LAK on r²SCAN geometries gives an O atom (bonded to 2 In and 1 Ga; 3.52 Å from the defect) at an O vacancy (charge 0; the missing O was bonded to 2 In and 2 Ga; nearest metals In at 2.0 Å, Ga at 2.0 Å, Ga at 2.4 Å, In at 2.9 Å and In at 3.4 Å) in indium gallium oxide (amorphous, 1 In per 1 Ga) (remark: such values missed their lab check; a learned potential made the glass) a NQCC C_Q for ¹⁷O of 5.71 MHz.
harmonic transition-state theory on rev-vdW-DF2 gives dissociation of adsorbed H2O2 into 2 adsorbed OH on Mo(110) at an O precoverage of 10.7 nm⁻² (1.12 nm² surface supercell) (remark: this method missed its lab check on clean surfaces' barriers; an adsorbed state may be short-lived; the layer has a lower arrangement that the search missed; no saddle, as the path falls straight to the products) a log10 of the forward rate constant in s⁻¹ at 200 °C of 13.0, a log10 of the forward rate constant in s⁻¹ at 300 °C of 13.1 and a log10 of the forward rate constant in s⁻¹ at 400 °C of 13.1.
ωB97M-V//ωB97X-D3(BJ) predicts that the gas-phase dissociation Co(CO)(NO)(NCMe)⁻ (rearranged) → Co(NO)(NCMe)⁻ + CO (NCMe: acetonitrile) (remark: not checked against measurements; the double hybrid and the other functionals disagree; the ion may have a lower form; spin-contaminated) has a dissociation energy D_0 of 1.16 eV.
optB88-vdW on rev-vdW-DF2 geometries predicts that an ordered monolayer of the alcohol C10H5F17O (R-OH → RO* + ½ H2, R = 1H,1H,2H,2H-perfluorodecyl) on bare Al(111) surface (2.9 molecules per square nanometre, with 1 in the computational cell) (remark: this kind of calculation missed its lab check; such changes were mostly too negative; noisy by about 0.05 eV; a thicker slab binds a little more weakly) has a coating-induced work function change of -0.64 eV.
ωB97M-V/SMD//B3LYP-D4 gives the oxidation of the Si-Ge bond in the SiGe cluster model SiF3-Ge(SiH3)3 by aqueous peracetic acid (reactants plus 3 explicit H2O, etchant conc. 1 M, multistep oxidative route) (remark: this method missed its lab check) a G_rel of the reactant complex (RC) at 25 °C, with the infinitely separated reactants set to zero of 23.7 kJ/mol, a ΔG‡(TS1) vs. separated reactants (Si–O formation + H transfer, 25 °C) of 30.5 kJ/mol, a Gibbs free energy of the first intermediate (adduct) relative to the separated reactants at 25 °C of 20.2 kJ/mol, a G(TS2) − ΣG(isolated reactants) for the Si–O bond-forming step at 25 °C of 40.7 kJ/mol, a G(INT2, adduct) − G(separated reactants) at 25 °C of 18.6 kJ/mol and a Gibbs energy of the third transition state relative to the separated reactants (Ge-O forms, Si-Ge breaks and O-O breaks, 25 °C) of 39.7 kJ/mol.
r²SCAN-D4/SMD//B3LYP-D4 with 12 explicit outer waters gives the aqueous-phase deprotonation reaction [Cr(C4H5O6)(H2O)4]²⁺ → [Cr(C4H4O6)(H2O)4]⁺ + H⁺ (ligand, in any protonation state: L-tartrate) (remark: the same calculation in ωB97M-V/SMD missed its lab check; the method's mean absolute error on like measurements is 2.6 log units) a −log₁₀ Ka (T = 25 °C) of -1.0.
r²SCAN predicts that the vacancy-hydrogen pair (Va_O–H_i) in zircon-type ZrSiO4 (defect charge of -3) (remark: such values missed their lab check) has an O 1s BE(defective) − BE(pristine), initial state only, single atom, higher-valued of 2 kinds of site at 2.9 Å from the defect centre of -0.72 eV, a ΔEB(O 1s) w.r.t. perfect bulk (initial-state approx., 1 atom, 3.1 Å from defect center) of -1.21 eV, an initial-state O 1s core-level binding-energy shift relative to the perfect crystal (single atom 3.3 Å from the defect center, lower value of the 2 inequivalent sites at that distance) of -0.98 eV, an O 1s BE(defective) − BE(pristine), initial state only, single atom, higher-valued of 2 kinds of site at 3.3 Å from the defect centre of -0.87 eV, a ΔEB(O 1s) w.r.t. perfect bulk (initial-state approx., 1 atom, 3.4 Å from defect center) of -1.05 eV and an initial-state O 1s core-level binding-energy shift relative to the perfect crystal (single atom 4.3 Å from the defect center, lower value of the 2 inequivalent sites at that distance) of -1.59 eV.
DD-PBE0 on HSE06 geometries gives the carbon-tin pair (C_O–Sn_Hf) in monoclinic hafnium(IV) oxide (charge +1, spin 1/2, on the O site with 3 Hf at a mean 2.08 Å, about C1 symmetry, nucleus: Hf with 7 O at 2.04 to 2.25 Å, 3.07 Å from the atom with the most spin) (remark: this charge is never the stable one; the isotropic part lacks core polarization) an isotropic hyperfine coupling constant of ¹⁷⁷Hf of 20.4 MHz and a ¹⁷⁷Hf anisotropic hyperfine parameter b (A∥ = a + 2b) of 1.57 MHz.
r²SCAN+rVV10 predicts that a zero-bias MIM junction of FE ZrO2(001) (Pca2_1) with Cr(110) on both sides (ferroelectric thickness 8 cation layers, mismatch strain applied to the bcc Cr metal, abrupt junctions, one domain, P referred to centrosymmetric cubic fluorite) (remark: not checked against measurements) has a lower principal epitaxial strain of the electrode on the film (tensile positive) of -4.9 % and a highest eigenvalue of the in-plane strain tensor of the electrode matched to the film (tension positive) of -0.3 %.
PBEsol on r²SCAN geometries predicts that substitutional lithium on the aluminum site (Li_Al) in Ni2Al3 (No. 164) (energetically preferred site among the inequivalent ones) (remark: not checked against measurements) has a solution energy of Li relative to bulk Li and bulk Al of 1.39 eV.
r²SCAN+rVV10 with HSE06 band edges + a polaron self-interaction correction predicts that substitutional iridium on the hafnium site (Ir_Hf) in CdI2-type hafnium(IV) sulfide (growth conditions chosen to minimise the dopant's formation energy, chemical potentials of -0.39 eV (Ir) and -4.21 eV (Hf) referenced to the elements) (remark: not checked against measurements) has an E_f(q = 0, EF = E_VBM) of 1.60 eV.
GGA-PBEsol predicts that the band of the C-H stretch of CH bonded to two C and two W (mixed with the C-H stretch of CH bonded to two C and W; one mode per cell) at the reacting site after the step aniline → NHPh* + H* (aniline dissociates at a bond to H) on clean W(110) surface (1.1 nm² supercell) (remark: not checked against measurements; the product may have lower forms) has an infrared intensity per cell for polarization perpendicular to the surface of 0.0 km/mol.
PW6B95-D3(BJ)//ωB97X-D3(BJ) predicts that Al(CH3)2Cl + (CH3)3CNH2 → Al((CH3)3CNH)(CH3)Cl + CH4 (protonolysis, gas phase) has a 298 K reaction enthalpy of -96.5 kJ/mol.
rev-vdW-DF2 gives the band of the symmetric Si-C stretch of CH3 bonded to Si (mixed with the symmetric Si-O stretch of O bonded to two Si; one mode per cell) at the reacting site before the step O-SiMe3* + WF6 → O-WF5* + SiMe3F (earlier: SiMe3(NMe2) binds at O-H and loses NMe2 as HNMe2) on α-cristobalite SiO2(101) surface with 4.9 single silanol groups per nm² (1.6 nm² supercell) a mean bond length ⟨r⟩ of the stretching bonds of 1.871 angstrom.
r²SCAN-D4//ωB97X-D3(BJ) gives the gas-phase dissociative ionization e⁻ + Mo(vtms)(CO)5 → Mo(vtms)(CO)4 + CO⁺ + 2 e⁻ (vtms: vinyltrimethylsilane) (remark: not checked against measurements; a structure keeps a stray imaginary mode) a thermodynamic threshold (T = 0 K) of 15.23 eV.
ωB97M-V/SMD//B3LYP-D4 gives the first intermediate in the aqueous cleavage of the Si-O bond of SiF3-OAl(OH)3⁻ (a cluster model of a silicate of Al) by HF2⁻ (3 further explicit waters, etchant at 1 mol/L, associative path; at this point: adduct) (remark: continuum solvation is poor at so high a charge) a Si–O(leaving group) Wiberg bond index of 0.79, an IAO charge on the central Si atom of 2.02 e and an IAO atomic charge on the departing O atom of -1.08 e.
HSE06 on r²SCAN geometries predicts that an H atom (neighbours Ga at 1.55 Å (which has 3 O); nearest O at 2.75 and 2.77 Å) at an O vacancy holding one H (charge -1; as H on metal; the missing O was bonded to 2 In and 1 Ga; nearest metals In at 1.6 Å, In at 2.1 Å, Ga at 2.4 Å, Zn at 3.6 Å and In at 3.9 Å) in amorphous oxide with a metal composition of In:Ga:Zn = 10:1:1 (remark: such values missed their lab check, which had only other elements; a learned potential made the glass; it may ionize in a larger cell; metals trap two of the electrons, and in HSE06 such forms are almost never as stable as charge +1) has a nuclear quadrupole coupling constant C_Q of ²H of 0.078 MHz and an asymmetry parameter of the nuclear quadrupole interaction of 0.02.
transition-state theory on RPBE with r²SCAN+rVV10's prefactor gives a single Ge adatom on TiN(111) with 1 ML of O occupying the sites of the next N layer (remark: the same calculation in r2SCAN+rVV10 missed its lab check on barriers; an idealized termination) a Γ_hop per path in the easiest direction at 25 °C of 3.2e+08 s⁻¹, a Γ_hop per path in the easiest direction at 100 °C of 2.1e+09 s⁻¹, a Γ_hop per path in the easiest direction at 250 °C of 1.7e+10 s⁻¹ and a Γ_hop per path in the easiest direction at 400 °C of 5.5e+10 s⁻¹.
r²SCAN+rVV10 gives the reaction SiH4 → SiH3* + H* (dissociative adsorption) on Cu(110) clean surface (surface cell area 1.08 nm²) a ZPE shift of the forward reaction barrier, from the adsorbed state of -0.04 eV, a change in the transition-state energy on including ZPE, versus separated reactants of -0.04 eV, a change in zero-point energy on adsorption, before reaction of 0.00 eV and a zero-point energy correction to the reaction energy from the separated reactants to the product of -0.02 eV.
r²SCAN gives a Si dangling bond (backed by three N) after O addition, near the interface of Si3N4 on the polar faces of GaN (amorphous Si3N4 on GaN(000-1) (N face), interface no. 2, 1.0 Å from the interface into the Si3N4) (remark: one site in one model; the site was built around H, so may be tight; a lower structure may be missing; the passivant also bonds to other atoms; not checked against measurements) an O binding energy at fixed charge state q = 0 (free-atom reference, positive = bound) of 5.57 eV, an O binding energy at fixed charge state q = -1 (free-atom reference, positive = bound) of 8.12 eV, an E_bind(O) (isolated-atom reference, exothermic positive, EF at midgap of GaN) of 5.40 eV and an energy released on binding a free O atom with the Fermi level at the bottom of the GaN conduction band of 7.76 eV.
RPBE on rescaled r²SCAN geometries gives O migration by the interstitial mechanism in ZrSi2 (Cmcm) (remark: not checked against measurements; an unconverged hop may be higher) an Em (3D diffusion, without ZPE) of 1.23 eV and a 3D diffusion barrier with r2SCAN zero-point correction of 1.21 eV.
HSE06 on r²SCAN geometries gives an O atom (bonded to 1 Ga and 2 Zn; 3.99 Å from the defect) at interstitial H (charge +1; as a hydroxyl; nearest metals Ga at 2.4 Å, Ga at 2.5 Å, Ga at 2.5 Å, Zn at 3.0 Å and Ga at 3.1 Å) in gallium zinc oxide (amorphous, 5 Ga per 1 Zn) (remark: such values missed their lab check; a learned potential made the glass) a NQCC C_Q for ¹⁷O of 4.75 MHz.
r²SCAN with HSE06 band edges gives As on La's site in rhombohedral LaAlO3 (R-3c) (remark: such peaks were too low in GaN) a peak emission energy Eem for hole capture at charge -1 (if radiative) of 2.43 eV.
r²SCAN+rVV10 predicts that the reaction H2 → H* + H* (dissociative adsorption) on bare cubic TaN(100), distorted (1.54 nm² cell) (remark: its electronic state is in doubt; other bonds change too; the ideal slab's distortion is peculiar to this cell) has a transition-state interatomic distance of the H–H bond broken in the reaction of 1.09 angstrom and a lower bound on the size of the imaginary frequency along the reaction coordinate at the TS of 819 1/cm.
rev-vdW-DF2 with HSE06 band edges gives substitutional nitrogen on the antimony site (N_Sb) in ordered AlSb0.75As0.25 (No. 215) (ordered alloy, chemical potentials referenced to the elemental phases) (remark: not checked against measurements) an E_form (EF at midgap) of -0.48 eV and a most stable charge state with the Fermi level at midgap of 0.00 e.
RPBE//rev-vdW-DF2 predicts that Ir(CH2CCH2)(CO)3* → Ir(CO)3* + CH2CCH2* on CH3C-precovered Ir(111) (6.2 CH3C/nm²) (1.61 nm² surface supercell) (remark: this method puts whole depositions too far uphill; an adsorbed state may be short-lived) has an energy of reaction with all species adsorbed separately of -0.79 eV.
HSE gives the carbon-carbon pair (C_O–C_O) in ordered Hf0.5Zr0.5O2 (No. 7) (polar orthorhombic phase, Hf and Zr in alternate (001) planes, charge +1, spin 1/2, on the O site with 2 Hf and 2 Zr at a mean 2.19 Å and the O site with 2 Hf and 2 Zr at a mean 2.19 Å, about C1 symmetry, nucleus: Zr with 6 O at 1.97 to 2.43 Å and 2 C at 2.28 to 2.32 Å, 2.28 Å from the atom with the most spin) (remark: not checked against measurements; this charge is never the stable one) a CQ(⁹¹Zr) of 70.2 MHz and a nuclear quadrupole coupling asymmetry η of 0.29.
r²SCAN ΔSCF predicts that a Zn atom (neighbours O at 1.94, 1.95, 2.08 and 2.08 Å; nearest metal Zn at 3.09 Å; 2.57 Å from the defect) at interstitial H (charge +1; as a hydroxyl; nearest metals Zn at 2.5 Å, Zn at 2.6 Å, Ga at 3.3 Å, Zn at 3.4 Å and In at 3.4 Å) in a-InGaZnO4 (low density, 5.24 g/cc) (remark: not checked against measurements; a learned potential made the glass; includes a lasting rearrangement of the glass; without the cell's charged background, about 0.2 eV higher per unit of positive charge) has a Zn 2p BE shift vs. mean Zn BE of the defect-free film of 0.16 eV.
RPBE//r²SCAN+rVV10 predicts that the reaction O(surface) + H2S(g) → S(surface) + H2O(g) on initially bare rutile GeO2(110), after replacing 3.7 O per nm² by S (surface unit cell of 1.07 nm²) (remark: not checked against measurements; a rebuilt layer, which a real surface needn't reach; sensitive to the slab's thickness) has a mean energy of reaction for building up this coverage from zero of 0.04 eV and a ΔEr averaged over the coverage interval starting at 2.8 nm⁻² and ending at this coverage of -0.58 eV.
r²SCAN predicts that an O atom (bonded to 3 In and 1 Zn; 2.91 Å from the defect) at interstitial H (charge -1; as H on metal; nearest metals In at 1.9 Å, In at 2.0 Å, Zn at 2.9 Å, In at 3.1 Å and In at 3.1 Å) in amorphous In-Zn oxide (In:Zn = 2:1) (remark: such values missed their lab check; a learned potential made the glass; usually not the lowest form at this charge) has a NQCC C_Q for ¹⁷O of -2.27 MHz and an asymmetry parameter of the nuclear quadrupole interaction of 0.61.
ωB97X-D3(BJ) gives the transition state of the gas-phase silylation Ir(acac)3 + SiH4 → Ir(SiH3)(acac)2 + Hacac (singlet path; Hacac: acetylacetone (enol), acac: acetylacetonate) a H-O distance (forming bond) of 1.39 angstrom and a BO_Mayer(H–O) of the forming bond of 0.23.
r²SCAN predicts that InAs (F-43m) with Hg on 6.25% of the In sites (1.1×10²¹ cm⁻³) (periodic array of neutral dopants, at the undoped r2SCAN+rVV10 lattice) (remark: not checked against measurements) has a (E_VBM − EF)_SOC − (E_VBM − EF)_noSOC for the rigid-band pristine host with the same number of holes of 0.102 eV.